First-principles data

aqueous Ge(OH)F2-OGe(OH)3 + OH⁻ reaction (Ge–O cleavage, GeO2 cluster model), microsolvated by 3 extra waters, 1 mol/L etchant, associative route, not the most favorable path found by LC-ωPBE-D3(BJ)/SMD//B3LYP-D4 (remark: this method missed its lab check) -> Gibbs energy barrier at 25 °C (largest rise from the reactants or any minimum reached first) 58.2 kJ/mol
aqueous Si–H oxidation of Si(OH)2F-H with H2O2 as the oxidant, 3 extra explicit H2O, [etchant] = 1 M, multistep oxidation, not the lowest path found by DLPNO-CCSD(T)/CBS//B3LYP-D4 plus ωB97M-V/SMD solvation (remark: this method missed its lab check) -> Gibbs energy barrier at 25 °C (largest rise from the reactants or any minimum reached first) 112.3 kJ/mol
the aqueous cleavage of the Si-N bond of Si(NHSiH3)2(NH2)-NH2 (a cluster model of silicon nitride) by water, 3 further explicit waters, in pure water, an alternative to the lowest path found, associative path by ωB97M-V/SMD//B3LYP-D4 (remark: this method missed its lab check; ωB97M-V's Si-N barriers are far below those from measured etch rates) -> Gibbs energy barrier at 25 °C (largest rise from the reactants or any minimum reached first) 82.0 kJ/mol
the aqueous cleavage of the In-N bond of In(OH)2(H2O)-NHIn(OH)2(H2O) (a cluster model of InN) by HCl, 3 further explicit waters, etchant at 1 mol/L, its parts already together, a path on which the metal first binds the new group by LC-ωPBE-D3(BJ)/SMD//B3LYP-D4 (remark: this method missed its lab check; the metal has fewer neighbors than in many solids, so may react far more easily than its film; the metal may hold too few waters; ωB97M-V's barriers on metals are below measured ones; forms with a further bridge, which can be much lower, were left out) -> Gibbs energy barrier at 25 °C (largest rise from the reactants or any minimum reached first) 60.1 kJ/mol, log10 of the Eyring rate per bond in s⁻¹ (25 °C, 1 mol/L of preassociated etchant) 2.3